DFT results

At the DFT (PBEsol) level, V4AgCuC2 [P-6m2, no. 187] shows a lowest optical phonon at the zone centre (negative if imaginary) of 61.37 cm⁻¹, a resistivity from phonons at 300 K (in the basal plane) of 32.64 μΩ cm, a resistivity from phonons at 300 K (along c) of 24.90 μΩ cm, an electron-phonon coupling constant λ of 0.457 and an electrons' mean free path at 300 K of 4.117 nm. According to N12, Cs2GeCl5I [I4mm, no. 107] has a lowest optical phonon at the zone centre (negative if imaginary) of -28.68 cm⁻¹, a mean electronic relative permittivity of 2.922 and a long-wavelength refractive index (mean over directions) of 1.709. At the MACE-MPA-0 (machine-learned potential) level, Ca2CdTeO6 [Fm-3m, no. 225] shows a lowest optical phonon at the zone centre (negative if imaginary) of -237.5 cm⁻¹. At the PET-OMat-S (machine-learned potential) level, cubic BAs [F-43m] (+1.6% uniaxial strain along [110]) shows a lowest optical phonon at the zone centre (negative if imaginary) of 670.4 cm⁻¹. At the optPBE-vdW level, ZnSnSb2 [I-42d] (+1.2% biaxial strain in the (001) plane) shows a lowest optical phonon at the zone centre (negative if imaginary) of 40.16 cm⁻¹. According to DFT (PBEsol), Ga3BP3Sb [Amm2, no. 38] has a lowest optical phonon at the zone centre (negative if imaginary) of 74.10 cm⁻¹. According to HSE06 hybrid DFT, Ba2GeTe2F2 [P-4m2, no. 115] has a lowest optical phonon at the zone centre (negative if imaginary) of 29.89 cm⁻¹. According to r2SCAN meta-GGA, Mg4SnSSe4 [R3m, no. 160] has a lowest optical phonon at the zone centre (negative if imaginary) of 47.51 cm⁻¹. At the r2SCAN meta-GGA level, In3Al3P5As [Cm, no. 8] shows a lowest optical phonon at the zone centre (negative if imaginary) of 59.01 cm⁻¹. According to DFT (PBEsol), beta-Ga2O3 [C2/m, no. 12] ((001) plane strained biaxially by -2%) has a lowest optical phonon at the zone centre (negative if imaginary) of 105.3 cm⁻¹, a mean electronic relative permittivity of 4.154 and a long-wavelength refractive index (mean over directions) of 2.038. In the lab, unstrained Ga2O3 (β, C2/m) shows an electronic permittivity of 3.57 and a refractive index of 1.95 (at 800 nm, approximate, anisotropy very small). According to DFT (PBEsol), BaPdZnAl [R3m, no. 160] has a lowest optical phonon at the zone centre (negative if imaginary) of 59.19 cm⁻¹, a resistivity from phonons at 300 K (in the basal plane) of 32.48 μΩ cm, a resistivity from phonons at 300 K (along c) of 153.2 μΩ cm, an electron-phonon coupling constant λ of 0.951 and an electrons' mean free path at 300 K of 3.014 nm. According to HSE06 hybrid DFT, WRh4 [I4/mmm] has a lowest optical phonon at the zone centre (negative if imaginary) of 96.35 cm⁻¹. At the DFT (PBEsol) level, Zr6PtAg [Pm-3] shows a lowest optical phonon at the zone centre (negative if imaginary) of 92.27 cm⁻¹, an electron-phonon coupling constant λ of 0.864 and an electrons' mean free path at 300 K of 1.914 nm. At the HSE06 hybrid DFT level, TiMnPt2 [I4/mmm, no. 139] shows a lowest optical phonon at the zone centre (negative if imaginary) of 89.60 cm⁻¹. At the SevenNet-l3i5 (machine-learned potential) level, CoPt2Pd2 [I4mm, no. 107] (in the CoPt2Ni2 lattice) shows a lowest optical phonon at the zone centre (negative if imaginary) of 87.50 cm⁻¹. At the DFT (PBEsol) level, In2AlN2Sb [P3m1] shows a lowest optical phonon at the zone centre (negative if imaginary) of 25.17 cm⁻¹. According to DFT (PBEsol), Au2CuSbS4 [I-42m, no. 121] has a lowest optical phonon at the zone centre (negative if imaginary) of 18.18 cm⁻¹. According to r2SCAN meta-GGA, Cd5SeTe4 [R3m] (-3% biaxial strain in the (0001) plane, other dimensions held) has a lowest optical phonon at the zone centre (negative if imaginary) of 18.70 cm⁻¹. According to DFT (PBEsol), VS2 [Pa-3, no. 205] has a lowest optical phonon at the zone centre (negative if imaginary) of -108.9 cm⁻¹. According to DFT (PBEsol), SrPbF6 [R-3, no. 148] has a lowest optical phonon at the zone centre (negative if imaginary) of 71.78 cm⁻¹, a mean electronic relative permittivity of 2.836, a long-wavelength refractive index (mean over directions) of 1.684 and a birefringence (extraordinary less ordinary index) of 0.092. At the HSE06 hybrid DFT level, Sr2HfO4 [Pbam, no. 55] shows a lowest optical phonon at the zone centre (negative if imaginary) of 62.15 cm⁻¹. According to r2SCAN meta-GGA, Sn2CN4 [Aea2, no. 41] has a lowest optical phonon at the zone centre (negative if imaginary) of 39.17 cm⁻¹, a mean electronic relative permittivity of 4.056 and a long-wavelength refractive index (mean over directions) of 2.014. At the PET-OMAD-S (machine-learned potential) level, V4GaC2P [P-6m2] shows a lowest optical phonon at the zone centre (negative if imaginary) of 115.0 cm⁻¹. According to r2SCAN meta-GGA, ordered Mg0.5Hg0.5Te [I-42d, no. 122] (at a pressure of 3 GPa) has a lowest optical phonon at the zone centre (negative if imaginary) of 16.81 cm⁻¹, a mean electronic relative permittivity of 7.532 and a long-wavelength refractive index (mean over directions) of 2.744. According to r2SCAN+D3(BJ), 4H-SnS2 [P6_3mc, no. 186] (+0.75% shear, axes [1-100] and [11-20]) has a lowest optical phonon at the zone centre (negative if imaginary) of 26.15 cm⁻¹. At the SevenNet-l3i5 (machine-learned potential) level, BeZnSe2 [R-3m, no. 166] shows a lowest optical phonon at the zone centre (negative if imaginary) of -161.3 cm⁻¹. According to MACE-MPA-0 (machine-learned potential), MoCo2 [Cmcm, no. 63] (at a pressure of 5 GPa) has a lowest optical phonon at the zone centre (negative if imaginary) of 100.3 cm⁻¹. According to rev-vdW-DF2, Ge2PtS2Te [P3m1] has a lowest optical phonon at the zone centre (negative if imaginary) of -51.67 cm⁻¹. According to SevenNet-l3i5 (machine-learned potential), ScInGaAl [Pmmm, no. 47] has a lowest optical phonon at the zone centre (negative if imaginary) of 77.11 cm⁻¹. At the PET-OMat-S (machine-learned potential) level, ScAsSe [I4/mmm] shows a lowest optical phonon at the zone centre (negative if imaginary) of -55.86 cm⁻¹. At the PET-MAD-S 1.6+D3(BJ) (machine-learned potential) level, HfTeSe2S2 [P-1, no. 2] shows a lowest optical phonon at the zone centre (negative if imaginary) of 31.62 cm⁻¹. At the PET-OMAD-S (machine-learned potential) level, TaRh2 [Cmmm, no. 65] shows a lowest optical phonon at the zone centre (negative if imaginary) of 88.86 cm⁻¹.